{"formula": "beta-NaFeO2-type lithium indium diselenide", "xc": "G₀W₀@r2SCAN (with r2SCAN's spin-orbit coupling added)", "calculated spin-orbit-corrected G0W0 minimum direct gap [eV]": 3.06, "calculated difference between the direct and fundamental band gaps (G0W0+SOC) [eV]": 0.00}
{"formula": "orthorhombic Br4CdIn2", "sg": "Pbam", "xc": "HSEsol", "calculated bandgap [eV]": 2.51}